- thermal Co ALD on Co(0001) (CoCl$_{2}$/purge/AlH$_{3}$(N(CH$_{3}$)$_{3}$)/purge), doses: 10 Pa for 2 s then 100 Pa for 10 s, with 5 s purges: a mean-field microkinetic model on optB88-vdW//rev-vdW-DF2 (worse than guessing on published processes) (remark: this model missed its lab check; growth may be false or begin too cold, as the functionals may put it too far downhill; some by-products' volatility is assumed; saturation is unsure, as dense layers rebuild the surface; unlimited, CVD-like growth from an endless supply of gas, off the film's composition, with solid C favoured; the co-reactant alone keeps depositing its own metal) net GPC (Co, 300 °C) 41 atoms/nm², net GPC (Co, 400 °C) 40 atoms/nm²